Relaxed structures from a DFT study of these cases:
- an O vacancy with added 2 F near the interface of Al2O3 on Ge(001)
- an O vacancy near the interface of Al2O3 on Ge(001)

They can include metastable forms and reference structures, such as a clean host or a free molecule. Learned potentials proposed many of the starting structures, and made any amorphous part.

A periodic cell (Al52F2Ge96H4O89), relaxed in r2SCAN:
243
Lattice="11.3521 0 0 0 11.3521 0 0.9681 0.4424 29.8057" pbc="T T T"
O 8.523 8.744 0.083
Ge 5.019 10.572 0.413
Ge 2.061 1.956 0.52
Ge 4.398 4.229 0.482
Ge 7.478 1.42 0.683
Ge 10.592 4.877 0.724
Ge 1.074 6.537 0.81
Ge 7.461 7.442 0.832
Ge 9.879 9.706 0.875
Ge 3.356 0.317 1.887
Ge 5.976 2.931 1.912
Ge 0.295 3.033 1.911
Ge 3.076 5.738 1.952
Ge 5.827 8.799 1.969
Ge 8.849 5.85 2.098
Ge 0.239 8.467 2.071
Ge 8.771 0.062 2.185
Ge 1.754 10.118 3.212
Ge 4.465 7.255 3.326
Ge 10.282 1.552 3.38
Ge 7.339 4.406 3.363
Ge 4.637 1.593 3.495
Ge 1.757 4.304 3.459
Ge 7.33 10 3.534
Ge 10.187 7.227 3.619
Ge 0.359 0.129 4.766
Ge 8.799 2.971 4.776
Ge 5.932 5.851 4.769
Ge 3.08 8.681 4.757
Ge 5.98 0.128 4.906
Ge 3.161 2.944 4.897
Ge 0.313 5.743 4.867
Ge 8.766 8.644 4.965
Ge 4.559 4.428 6.247
Ge 10.214 4.354 6.249
Ge 1.697 7.24 6.233
Ge 4.515 10.049 6.237
Ge 10.247 10.102 6.245
Ge 1.733 1.512 6.269
Ge 7.415 1.562 6.268
Ge 7.34 7.194 6.293
Ge 8.834 0.15 7.685
Ge 0.283 2.939 7.652
Ge 5.974 2.991 7.66
Ge 3.131 5.831 7.659
Ge 8.797 5.775 7.665
Ge 0.269 8.639 7.66
Ge 5.929 8.643 7.667
Ge 3.136 11.453 7.683
Ge 4.555 1.548 9.083
Ge 10.239 1.558 9.107
Ge 1.709 4.373 9.063
Ge 7.399 4.375 9.096
Ge 4.532 7.238 9.093
Ge 10.201 7.205 9.093
Ge 1.695 10.05 9.067
Ge 7.372 10.062 9.076
Ge 5.988 0.155 10.515
Ge 3.1 2.935 10.505
Ge 8.807 2.957 10.513
Ge 5.972 5.814 10.467
Ge 11.646 5.776 10.499
Ge 3.091 8.643 10.479
Ge 8.77 8.628 10.506
Ge 11.667 11.485 10.483
Ge 4.557 4.384 11.841
Ge 10.255 4.326 11.937
Ge 1.704 7.223 11.91
Ge 7.341 7.206 11.946
Ge 4.484 10.09 11.864
Ge 10.219 10.094 11.851
Ge 1.683 1.512 11.987
Ge 7.427 1.553 11.968
Ge 5.959 3.016 13.295
Ge 3.158 5.782 13.261
Ge 8.838 5.765 13.305
Ge 5.855 8.686 13.274
Ge 11.605 8.684 13.26
Ge 3.112 11.439 13.408
Ge 8.914 11.487 13.363
Ge 11.549 2.828 13.452
Ge 1.731 4.332 14.637
Ge 7.323 10.102 14.589
Ge 4.631 1.5 14.721
Ge 4.507 7.223 14.727
Ge 10.168 7.315 14.664
Ge 7.471 4.337 14.758
Ge 1.612 10.01 14.832
Ge 10.027 1.607 15.106
F 4.604 4.506 15.615
Ge 11.721 5.906 15.842
Ge 6.422 0.497 15.979
Ge 3.407 3.168 16.015
Ge 6.266 6.057 15.976
Ge 8.532 8.592 16.011
Ge 2.799 8.321 16.146
Ge 7.866 2.504 16.408
Ge 11.53 11.321 16.412
O 7.491 7.253 16.683
O 1.473 7.07 16.835
H 11.007 5.222 17.02
F 1.636 2.071 17.217
O 9.111 9.54 17.348
O 6.372 3.139 17.414
H 5.923 11.508 17.371
O 3.569 9.119 17.463
O 3.587 3.496 17.748
O 5.811 5.861 17.724
O 11.701 10.829 18.031
O 8.702 2.33 18.065
O 6.481 9.166 18.188
Al 5.254 4.252 18.424
Al 6.615 7.356 18.532
Al 1.853 3.195 18.593
Al 1.001 6.742 18.604
Al 4.782 9.174 18.679
O 1.726 5.108 18.818
Al 7.046 2.408 19.008
O 11.408 3.101 19.034
Al 8.364 9.38 18.974
O 5.788 1.261 19.232
O 10.751 6.204 19.343
O 1.312 8.279 19.267
O 8.151 7.589 19.383
Al 11.724 9.718 19.433
Al 9.868 2.246 19.551
O 5.072 7.684 19.576
O 6.608 3.952 19.755
O 10.072 9.153 19.83
O 4.377 4.804 19.857
O 4.457 10.389 19.922
O 7.722 10.651 20.049
Al 11.18 4.59 20.083
Al 6.031 11.272 20.223
O 2.491 3.037 20.256
Al 9.778 7.43 20.333
O 8.113 1.888 20.363
Al 2.718 4.941 20.363
O 10.271 0.705 20.551
O 9.747 3.755 20.721
O 1.362 10.702 20.688
O 2.973 6.581 21.122
Al 3.105 10.481 21.09
Al 5.627 4.431 21.161
O 1.058 4.996 21.301
Al 4.541 7.503 21.27
Al 8.553 11.662 21.356
Al 8.394 3.114 21.633
Al 11.621 0.448 21.656
O 5.661 6.131 21.718
O 11.16 7.399 21.727
O 8.774 6.966 21.82
Al 2.729 2.397 21.887
Al 1.4 6.648 21.934
O 3.451 0.655 22.022
O 3.517 9 22.009
O 6.267 11.514 21.998
O 4.572 3.296 22.08
O 6.249 8.517 22.117
O 0.968 1.898 22.335
Al 7.076 6.982 22.299
O 7.251 4.206 22.363
O 8.815 1.662 22.59
O 8.507 10.335 22.684
Al 4.911 0.602 23.07
Al 10.036 7.102 23.063
Al 6.765 9.872 23.121
O 11.272 10.886 23.156
O 2.578 3.253 23.513
O 1.7 6.738 23.603
Al 4.299 3.459 23.829
Al 3.854 9.068 23.765
O 5.113 10.379 23.879
O 7.401 6.439 23.966
Al 9.761 10.247 23.984
Al 0.898 2.692 24.062
Al 7.112 4.584 24.12
O 10.379 5.781 24.236
O 9.996 8.451 24.189
O 4.832 1.826 24.326
Al 8.865 1.829 24.303
O 10.293 2.89 24.445
O 4.441 7.599 24.39
O 5.307 4.772 24.54
O 7.374 2.757 24.595
O 2.586 10.014 24.644
Al 1.047 10.91 24.563
Al 12.127 5.924 24.73
O 7.142 9.118 24.847
O 9.024 11.562 25.013
O 1.317 1.229 25.062
O 0.874 4.24 25.19
Al 9.935 4.4 25.406
Al 4.904 6.344 25.444
Al 7.65 7.467 25.384
O 11.215 10.064 25.588
O 8.156 4.711 25.694
Al 10.722 8.251 25.95
Al 5.173 1.466 26.069
O 12.016 6.969 26.156
O 6.577 11.728 26.199
Al 6.422 9.969 26.284
Al 7.302 3.239 26.352
O 9.051 7.631 26.424
Al 3.244 10.136 26.369
O 3.723 0.569 26.466
O 6.343 6.884 26.478
O 2.768 3.087 26.659
O 3.773 5.873 26.722
Al 2.125 1.432 26.768
O 5.649 2.98 26.835
Al 8.392 11.673 26.754
O 8.506 2.143 26.944
Al 0.916 3.833 26.966
O 2.759 8.498 26.968
O 4.879 9.591 26.968
O 10.454 4.05 27.061
O 1.694 10.961 27.233
Al 2.147 6.823 27.275
O 7.915 9.953 27.34
Al 11.266 10.568 27.443
O 11.94 2.161 27.499
Al 3.477 4.336 27.611
O 9.985 11.738 27.592
O 10.717 8.903 27.665
Al 10.144 2.271 27.779
O 1.785 5.077 27.876
Al 8.986 8.659 27.958
Al 6.398 6.818 28.284
Al 3.886 8.606 28.438
O 6.242 5.179 28.874
O 8.005 7.446 28.906
H 5.545 10.533 28.863
O 2.616 1.351 28.988
O 2.552 7.319 28.976
Al 2.138 11.03 29.001
O 5.252 7.782 29.08
H 10.973 5.05 29.158
O 11.774 10.791 29.313
O 9.623 2.597 29.448
O 3.961 3.763 29.367
O 3.301 9.911 29.464
O 7.323 0.743 29.658

A periodic cell (Al52F2Ge96H4O89), relaxed in r2SCAN:
243
Lattice="11.3521 0 0 0 11.3521 0 0.9681 0.4424 29.8057" pbc="T T T"
O 8.523 8.735 0.077
Ge 5.007 10.573 0.405
Ge 2.053 1.956 0.517
Ge 4.393 4.229 0.487
Ge 7.47 1.418 0.677
Ge 10.577 4.872 0.717
Ge 1.062 6.53 0.808
Ge 7.452 7.438 0.828
Ge 9.876 9.701 0.874
Ge 3.339 0.309 1.885
Ge 5.962 2.921 1.913
Ge 0.273 3.023 1.904
Ge 3.058 5.726 1.958
Ge 5.808 8.79 1.959
Ge 8.83 5.839 2.094
Ge 0.223 8.454 2.074
Ge 8.752 0.051 2.179
Ge 1.73 10.107 3.212
Ge 4.444 7.247 3.324
Ge 10.257 1.541 3.378
Ge 7.317 4.396 3.363
Ge 4.614 1.585 3.495
Ge 1.732 4.291 3.458
Ge 7.306 9.989 3.529
Ge 10.164 7.214 3.619
Ge 0.325 0.11 4.766
Ge 8.768 2.955 4.776
Ge 5.901 5.835 4.768
Ge 3.052 8.665 4.757
Ge 5.949 0.111 4.905
Ge 3.13 2.927 4.898
Ge 0.283 5.725 4.869
Ge 8.735 8.628 4.961
Ge 10.181 4.335 6.249
Ge 1.665 7.222 6.235
Ge 4.479 10.033 6.237
Ge 1.696 1.49 6.263
Ge 7.378 1.546 6.271
Ge 4.525 4.411 6.25
Ge 7.308 7.178 6.288
Ge 10.207 10.082 6.251
Ge 11.594 2.908 7.649
Ge 8.783 0.126 7.693
Ge 5.931 2.967 7.667
Ge 3.089 5.806 7.665
Ge 8.755 5.752 7.661
Ge 5.89 8.62 7.662
Ge 11.582 8.616 7.664
Ge 3.088 11.43 7.682
Ge 4.496 1.525 9.087
Ge 10.194 1.531 9.108
Ge 1.665 4.334 9.06
Ge 7.357 4.356 9.096
Ge 4.493 7.22 9.091
Ge 10.158 7.174 9.093
Ge 1.647 10.032 9.075
Ge 7.308 10.039 9.086
Ge 3.043 2.899 10.522
Ge 8.757 2.927 10.511
Ge 11.595 5.722 10.492
Ge 5.92 5.785 10.466
Ge 3.047 8.62 10.478
Ge 8.722 8.604 10.496
Ge 5.899 11.473 10.53
Ge 11.614 11.462 10.497
Ge 4.506 4.354 11.845
Ge 7.348 1.529 11.946
Ge 1.667 7.168 11.875
Ge 7.292 7.185 11.933
Ge 4.38 10.075 11.918
Ge 10.168 10.053 11.853
Ge 1.619 1.482 12.023
Ge 10.213 4.271 11.952
Ge 11.587 8.623 13.215
Ge 5.895 2.98 13.301
Ge 8.776 5.72 13.277
Ge 3.108 5.752 13.261
Ge 5.792 8.653 13.267
Ge 8.815 11.456 13.326
Ge 11.49 2.776 13.516
Ge 2.964 11.39 13.507
Ge 10.153 7.252 14.6
Ge 7.224 10.106 14.582
Ge 4.541 1.485 14.74
Ge 1.697 4.311 14.662
Ge 7.431 4.307 14.746
Ge 4.446 7.213 14.726
Ge 1.353 9.951 14.932
Ge 9.908 1.462 15.123
F 4.599 4.499 15.612
Ge 11.689 5.89 15.864
Ge 8.527 8.571 15.888
Ge 6.353 0.512 15.994
Ge 6.24 6.054 15.954
Ge 3.369 3.171 16.059
Ge 2.754 8.344 16.144
Ge 7.879 2.483 16.404
O 7.512 7.272 16.649
Ge 10.852 10.838 16.573
O 1.436 7.066 16.848
H 10.959 5.221 17.039
F 1.685 2.229 17.18
O 9.275 9.608 17.21
O 6.422 3.16 17.423
O 3.64 9.086 17.432
H 5.838 11.474 17.366
O 5.853 5.875 17.718
O 3.646 3.533 17.775
O 8.74 2.32 18.069
O 11.637 10.839 18.103
O 6.586 9.197 18.157
Al 5.29 4.27 18.431
Al 6.676 7.365 18.496
Al 1.893 3.241 18.613
Al 1.028 6.753 18.617
Al 4.859 9.205 18.64
O 1.77 5.134 18.833
Al 7.093 2.434 19.014
Al 8.418 9.404 18.955
O 11.451 3.119 19.066
O 5.829 1.294 19.241
O 8.225 7.608 19.318
O 1.347 8.288 19.287
O 10.785 6.21 19.355
Al 11.764 9.729 19.474
Al 9.911 2.26 19.562
O 5.158 7.724 19.556
O 6.65 3.977 19.76
O 10.095 9.16 19.806
O 4.422 4.836 19.869
O 4.513 10.405 19.897
O 7.776 10.675 20.029
Al 11.216 4.603 20.111
Al 6.08 11.3 20.218
O 2.533 3.072 20.274
Al 9.814 7.438 20.326
O 8.152 1.908 20.374
Al 2.764 4.973 20.376
O 10.307 0.72 20.573
O 9.784 3.772 20.744
O 1.409 10.716 20.707
O 3.016 6.62 21.119
Al 3.161 10.504 21.076
Al 5.668 4.452 21.167
Al 4.594 7.534 21.249
O 1.101 5.032 21.315
Al 8.591 0.329 21.365
Al 8.43 3.129 21.648
Al 11.664 0.467 21.668
O 5.698 6.155 21.715
O 11.19 7.43 21.723
O 8.802 6.984 21.803
Al 2.775 2.42 21.895
Al 1.439 6.69 21.931
O 3.504 0.678 22.008
O 3.572 9.027 21.998
O 6.316 11.527 21.993
O 4.615 3.315 22.09
O 6.293 8.537 22.11
O 1.013 1.914 22.344
Al 7.11 6.999 22.303
O 7.285 4.227 22.367
O 8.842 1.675 22.604
O 8.545 10.344 22.681
Al 4.957 0.62 23.065
Al 10.062 7.118 23.056
Al 6.803 9.884 23.124
O 11.307 10.901 23.162
O 2.617 3.269 23.524
O 1.726 6.771 23.604
Al 4.339 3.472 23.838
Al 3.889 9.087 23.76
O 5.151 10.396 23.872
O 7.442 6.454 23.964
Al 9.796 10.259 23.988
Al 0.936 2.705 24.071
Al 7.143 4.601 24.123
O 10.407 5.792 24.224
O 10.021 8.462 24.188
O 4.864 1.834 24.329
Al 8.893 1.842 24.317
O 4.471 7.618 24.39
O 10.323 2.902 24.451
O 5.339 4.791 24.545
O 7.4 2.774 24.592
O 2.618 10.028 24.644
Al 1.078 10.923 24.572
Al 0.802 5.94 24.721
O 7.167 9.126 24.847
O 9.048 11.568 25.015
O 1.345 1.242 25.074
O 0.901 4.257 25.191
Al 9.962 4.414 25.403
Al 4.921 6.359 25.447
Al 7.673 7.476 25.389
O 11.238 10.074 25.588
O 8.183 4.725 25.695
Al 10.741 8.26 25.95
Al 5.197 1.47 26.073
O 12.034 6.979 26.152
O 6.6 11.732 26.2
Al 7.325 3.25 26.348
Al 6.443 9.974 26.285
O 9.074 7.635 26.425
Al 3.267 10.145 26.373
O 3.745 0.578 26.474
O 6.361 6.892 26.477
O 2.783 3.098 26.669
O 3.785 5.885 26.722
Al 2.148 1.441 26.79
O 5.676 2.984 26.835
Al 8.412 11.676 26.754
O 8.532 2.149 26.926
Al 0.933 3.843 26.968
O 2.774 8.508 26.972
O 4.899 9.595 26.965
O 10.473 4.062 27.061
O 1.711 10.965 27.237
Al 2.157 6.834 27.277
O 7.936 9.955 27.34
Al 11.281 10.575 27.446
O 11.954 2.172 27.507
Al 3.485 4.353 27.62
O 10.002 11.745 27.598
O 10.735 8.91 27.666
Al 10.159 2.28 27.781
O 1.796 5.09 27.879
Al 9.004 8.659 27.963
Al 6.403 6.819 28.284
Al 3.892 8.609 28.447
O 6.232 5.183 28.876
O 8.011 7.442 28.899
H 5.542 10.54 28.851
O 2.627 1.35 28.977
O 2.553 7.328 28.98
Al 2.146 11.028 29.006
H 10.962 5.05 29.148
O 5.26 7.786 29.081
O 11.782 10.792 29.319
O 9.612 2.601 29.444
O 3.958 3.764 29.37
O 3.312 9.914 29.472
O 7.313 0.744 29.65

A periodic cell (Al52F2Ge96H4O89), relaxed in r2SCAN:
243
Lattice="11.3521 0 0 0 11.3521 0 0.9681 0.4424 29.8057" pbc="T T T"
O 8.521 8.748 0.084
Ge 5.028 10.568 0.427
Ge 2.065 1.961 0.52
Ge 4.4 4.231 0.474
Ge 7.483 1.422 0.689
Ge 10.602 4.877 0.735
Ge 1.081 6.541 0.812
Ge 7.465 7.442 0.836
Ge 9.881 9.709 0.875
Ge 3.365 0.32 1.889
Ge 5.985 2.937 1.912
Ge 0.31 3.036 1.92
Ge 3.089 5.743 1.95
Ge 5.843 8.8 1.985
Ge 8.861 5.854 2.105
Ge 0.251 8.475 2.069
Ge 8.785 0.066 2.189
Ge 1.774 10.118 3.219
Ge 4.484 7.25 3.334
Ge 10.304 1.55 3.386
Ge 7.357 4.403 3.37
Ge 4.656 1.592 3.497
Ge 1.778 4.306 3.461
Ge 7.356 9.998 3.542
Ge 10.208 7.229 3.623
Ge 0.386 0.132 4.776
Ge 8.827 2.969 4.782
Ge 5.955 5.85 4.78
Ge 3.105 8.678 4.765
Ge 6.008 0.128 4.909
Ge 3.186 2.946 4.897
Ge 0.34 5.746 4.871
Ge 8.793 8.645 4.974
Ge 1.726 7.238 6.244
Ge 4.552 10.043 6.24
Ge 1.77 1.514 6.278
Ge 7.447 1.558 6.275
Ge 4.579 4.426 6.254
Ge 10.249 4.35 6.255
Ge 7.371 7.191 6.302
Ge 10.279 10.101 6.251
Ge 8.872 0.147 7.697
Ge 0.331 2.947 7.667
Ge 6.003 2.989 7.656
Ge 3.161 5.832 7.677
Ge 8.832 5.768 7.67
Ge 0.304 8.644 7.667
Ge 5.964 8.639 7.682
Ge 3.181 11.448 7.685
Ge 4.605 1.54 9.091
Ge 10.297 1.55 9.11
Ge 1.752 4.379 9.1
Ge 7.426 4.364 9.09
Ge 4.573 7.231 9.114
Ge 10.246 7.197 9.092
Ge 1.754 10.04 9.068
Ge 7.42 10.049 9.092
Ge 3.168 2.93 10.524
Ge 8.854 2.957 10.491
Ge 6.015 5.798 10.481
Ge 11.685 5.802 10.53
Ge 3.128 8.633 10.507
Ge 8.814 8.599 10.516
Ge 0.397 11.485 10.481
Ge 6.043 11.502 10.53
Ge 10.312 10.059 11.812
Ge 4.595 4.397 11.88
Ge 10.246 4.356 11.918
Ge 4.528 10.098 11.879
Ge 1.717 1.549 12.004
Ge 7.507 1.552 11.969
Ge 1.761 7.223 11.975
Ge 7.372 7.19 11.97
Ge 6.066 3.041 13.307
Ge 3.123 5.688 13.328
Ge 5.887 8.667 13.286
Ge 11.646 8.7 13.318
Ge 9.008 11.425 13.305
Ge 11.658 2.995 13.411
Ge 8.858 5.754 13.355
Ge 3.149 11.446 13.426
Ge 7.505 9.969 14.543
Ge 4.886 1.353 14.645
Ge 4.558 7.148 14.707
Ge 10.29 7.222 14.713
Ge 1.992 4.057 14.828
Ge 10.37 1.458 14.93
Ge 7.57 4.257 14.866
Ge 1.732 10.01 14.885
F 4.572 4.484 15.699
Ge 0.535 5.752 15.785
Ge 6.726 0.406 15.912
Ge 6.296 5.996 16.018
Ge 8.644 8.478 16.046
Ge 8.416 2.255 16.146
Ge 2.863 8.248 16.152
Ge 4.41 2.836 16.492
Ge 0.554 11.53 16.518
O 7.489 7.227 16.717
O 1.546 7.013 16.817
H 11.07 5.204 16.983
H 6.209 11.517 17.32
F 1.645 1.729 17.37
O 5.96 3.192 17.395
O 9.073 9.504 17.371
O 3.542 9.126 17.474
O 5.763 5.904 17.768
O 3.501 3.473 17.86
O 8.626 2.389 17.97
O 11.581 10.874 18.056
O 6.431 9.182 18.206
Al 6.583 7.391 18.541
Al 1.812 3.14 18.585
Al 5.153 4.39 18.566
Al 0.951 6.744 18.555
Al 4.737 9.18 18.698
Al 6.955 2.422 18.875
O 1.637 5.087 18.852
O 11.36 3.078 18.959
Al 8.337 9.383 18.986
O 5.765 1.201 19.091
O 1.245 8.292 19.203
O 10.702 6.225 19.32
O 8.105 7.601 19.407
Al 11.667 9.729 19.412
Al 9.814 2.249 19.512
O 5.024 7.69 19.596
O 6.521 3.941 19.733
O 10.027 9.165 19.855
O 4.408 10.408 19.924
Al 11.154 4.601 20.016
O 4.293 4.853 19.982
O 7.688 10.665 20.035
Al 5.996 11.279 20.18
O 8.055 1.919 20.262
O 2.417 3.035 20.277
Al 9.739 7.437 20.337
Al 2.608 4.939 20.403
O 10.216 0.731 20.543
O 9.702 3.769 20.643
O 1.317 10.702 20.683
O 2.875 6.604 21.116
Al 3.059 10.484 21.093
Al 5.596 4.432 21.22
Al 8.487 0.338 21.332
O 0.965 4.997 21.318
Al 4.459 7.487 21.27
Al 8.334 3.142 21.549
Al 11.571 0.45 21.641
O 11.104 7.42 21.731
O 5.607 6.147 21.752
O 8.729 6.954 21.82
Al 2.679 2.382 21.896
Al 1.321 6.654 21.945
O 6.241 11.58 21.944
O 3.408 0.657 22.021
O 3.483 9.003 22.007
O 4.561 3.252 22.098
O 6.237 8.547 22.115
O 0.922 1.893 22.336
O 7.206 4.219 22.335
Al 7.032 7.008 22.3
O 8.738 1.71 22.534
O 8.468 10.374 22.679
Al 4.895 0.641 23.037
Al 9.981 7.108 23.067
Al 6.745 9.886 23.125
O 11.238 10.891 23.146
O 2.537 3.265 23.501
O 1.658 6.742 23.605
Al 4.258 3.456 23.841
Al 3.843 9.094 23.756
O 5.1 10.412 23.841
O 7.37 6.448 23.964
Al 9.729 10.262 23.976
Al 0.853 2.699 24.054
Al 7.08 4.594 24.11
O 10.341 5.792 24.24
O 9.946 8.464 24.186
O 4.794 1.827 24.331
Al 8.823 1.848 24.252
O 10.255 2.898 24.42
O 4.421 7.621 24.384
O 5.273 4.782 24.526
Al 1.021 10.918 24.55
O 7.34 2.771 24.581
O 2.569 10.03 24.637
Al 12.088 5.932 24.734
O 7.115 9.133 24.848
O 8.994 11.593 24.989
O 1.287 1.238 25.052
O 0.835 4.244 25.184
Al 9.903 4.401 25.398
Al 4.88 6.359 25.436
Al 7.625 7.479 25.382
O 11.188 10.072 25.575
O 8.126 4.717 25.683
Al 10.692 8.262 25.946
Al 5.145 1.471 26.068
O 11.985 6.978 26.158
O 6.554 11.739 26.195
Al 7.273 3.248 26.345
Al 6.404 9.981 26.291
O 9.024 7.642 26.425
Al 3.218 10.145 26.367
O 3.698 0.576 26.469
O 6.32 6.893 26.473
O 2.747 3.097 26.64
O 3.75 5.881 26.71
Al 8.371 11.694 26.739
Al 2.1 1.442 26.754
O 5.617 2.992 26.825
O 8.471 2.159 26.954
Al 0.891 3.842 26.961
O 2.734 8.506 26.962
O 4.856 9.599 26.956
O 10.427 4.053 27.052
O 1.669 10.972 27.224
Al 2.125 6.83 27.272
O 7.901 9.971 27.335
Al 11.245 10.58 27.435
O 11.922 2.171 27.493
Al 3.461 4.34 27.6
O 9.968 11.754 27.568
O 10.695 8.917 27.657
Al 10.122 2.281 27.774
O 1.767 5.082 27.866
Al 8.967 8.673 27.96
Al 6.386 6.826 28.281
Al 3.868 8.613 28.431
O 6.241 5.185 28.866
O 7.991 7.459 28.908
H 5.55 10.517 28.883
O 2.598 1.363 28.99
O 2.543 7.321 28.972
Al 2.12 11.044 28.992
O 5.237 7.791 29.069
H 10.982 5.047 29.171
O 11.755 10.801 29.303
O 9.623 2.596 29.449
O 3.956 3.77 29.358
O 3.283 9.922 29.449
O 7.328 0.74 29.668
